Simulation summary

gaseous TaOF, name: fluorooxotantalum by r2SCAN-D4//ωB97X-D3(BJ) => E<sub>el</sub>(S = 1) − E<sub>el</sub>(S = 0) 0.13 eV
the gas-phase dissociative ionization e⁻ + SiCl3(acac) → SiCl3 + acac⁺ (rearranged) + 2 e⁻, acac: acetylacetonato by PBE0-D3(BJ)//ωB97X-D3(BJ) (remark: not checked against measurements) => reaction threshold energy from thermochemistry at 0 K 12.35 eV
gas-phase reaction HfCl4 + Si(NH2)3 → HfCl3 + SiCl(NH2)3, second reactant: a molecular model of a K centre, which is a threefold Si with an unpaired electron; surface modeled: silicon nitride by ωB97X-D3(BJ) => charge on Hf in the first product from Hirshfeld population analysis 0.57 e, r_Si–Cl (new bond in product 2) 2.07 Å, Mayer bond order of the new Si-Cl bond in the second product 1.10, q<sub>Hirshfeld</sub>(Si) in product 2 0.44 e
hexagonal La2O3 (P-3m1), Y on La's site, net spin 0 μB at charge 0 and 1 μB at charge -1 by hybrid DFT (HSE06) (remark: such energies were too low in their lab check) => E<sub>opt</sub> (vertical), electron photoionization to the conduction band from charge -1 1.19 eV
(100)-(2×1) Si<sub>0.5</sub>Ge<sub>0.5</sub> with one F on each dimer atom, etch step (*Si)2GeF2 + F(g) → (*Si)GeF3 + *Si• (F• breaking the Ge-Si back bond, from the Ge side; once the site has reacted with 1 F2), at a site where one Ge atom starts bonded to F at 1.72, F at 1.77, Si at 2.39, Si at 2.40 Å, 1.22 nm² cell by rev-vdW-DF2//r2SCAN+rVV10 (remark: not checked against measurements; one random arrangement of the alloy; the path was followed in a higher electronic state) => reaction energy referenced to the separated reactants -3.20 eV
monoclinic zirconia, Ti dopant on a Zr site (Ti<sub>Zr</sub>), charge -2, spin 1, about C1 symmetry, nucleus: Ti with 7 O at 2.15 to 2.35 Å, part of the defect and with the most spin by DD-PBE0 on HSE06 geometries (remark: transition-metal guests' couplings missed their lab check; much of the isotropic part may be the PAW potential's error; the orbital term is left out, and may be large) => isotropic HFCC of titanium-47 37.8 MHz
gaseous FeCl2(CO)3, name: tricarbonyldichloroiron by binary-encounter-Bethe (BEB) theory on Hartree-Fock orbitals with an ωB97M-V threshold (remark: not checked against measurements; Hartree-Fock's electronic state may differ from DFT's; a ground state's spin is unsure) => peak electron-impact TICS 16.4 Å², peak position of the electron-impact ionization cross section 86 eV
underdense amorphous InGaZnO<sub>4</sub> of density 4.75 g/cm³, In atom (bonded to 4 O; to 5 O without the defect; 2.59 Å from the defect) at an O vacancy holding two H (charge +2; as one H on metal and a hydroxyl; the missing O was bonded to 2 In, 1 Ga and 1 Zn; nearest metals Zn at 2.0 Å, Ga at 2.1 Å, In at 2.6 Å, In at 2.7 Å and Ga at 3.3 Å) by LAK on r2SCAN geometries (remark: such values missed their lab check, which had only other elements; a learned potential made the glass) => ¹¹⁵In quadrupole coupling C_Q (eQV_zz/h) 388 MHz
gas-phase reaction AlH2(EtCp) → AlH + EtCpH, EtCpH: 1-ethylcyclopentadiene by r2SCAN+rVV10//PBE0-D3(BJ) (remark: not checked against measurements) => molar reaction enthalpy at 298 K 233.6 kJ mol⁻¹
a 5-atom Rh cluster on bare TiN(100), unreacted with the surface by r2SCAN+rVV10 (remark: this method missed its lab check) => energy of the heaped or upright form less the flat-lying form -0.85 eV
C (Fd-3m), vacancy of C, net spin 0 μB at charge 0 and 1 μB at charge -1, in a metastable form at charge -1 by HISS (remark: the spin is unsure; may be a broken-symmetry spin state; this method missed its lab check) => acceptor ionization energy (-1/0) 3.04 eV, trap depth E<sub>c</sub> − E<sub>t</sub> (-1/0) 2.98 eV
bixbyite Y<sub>2</sub>O<sub>3</sub>(111) ALD starting surface with 3.1 bridging hydroxyls (OH) per nm², reaction O-H* + SiMe3(NMe2) → O-SiMe3* + HNMe2 (first ligand exchange), 1.94 nm² cell by HSE06-D3(BJ)//r2SCAN+rVV10 (remark: r2SCAN+rVV10 missed its lab check on barriers) => forward reaction barrier from the adsorbed state 0.96 eV, saddle-point energy relative to the separated reactants -0.05 eV, reverse activation energy from the adsorbed products 2.28 eV, overall energy barrier including desorption (largest rise from any state to a later one) 1.04 eV
amorphous indium-zinc oxide (1:1 In:Zn), mean spectrum of 8 random O atoms, defect-free, quenched sample 4, 1 eV broadening, energy scale calibrated to ZnO's measured peak by LAK with a full core hole on r2SCAN geometries (remark: not checked against measurements; a learned potential made the glass) => σ<sub>peak</sub> (O K-edge absorption, 1st of 2 peaks) 0.87 Mb, oxygen K-edge photoabsorption cross section at peak 2 of 2 0.78 Mb
Al(N(CH<sub>3</sub>)<sub>3</sub>) dissociation to Al + N(CH<sub>3</sub>)<sub>3</sub> (all species adsorbed on Ru(0001)) by r2SCAN+rVV10//rev-vdW-DF2 (remark: the same calculation in rev-vdW-DF2 missed its lab check) => E<sub>TS</sub> − E<sub>IS</sub>, with the adsorbed reactant as initial state 1.29 eV
gaseous ReO3H, name: hydridotrioxorhenium by ωB97M-V//ωB97X-D3(BJ) (remark: not checked against measurements; unsure, as CCSD(T) disagrees) => vertical detachment energy of the anion 2.29 eV
reaction cod* + O* → cyclo[CH2CH2CHCHCH2CHCHCH]* + OH* on Rh(111), cod: 1,5-cyclooctadiene by RPBE//rev-vdW-DF2 (remark: not checked against measurements) => ΔE<sub>rxn</sub> (species adsorbed separately) -0.16 eV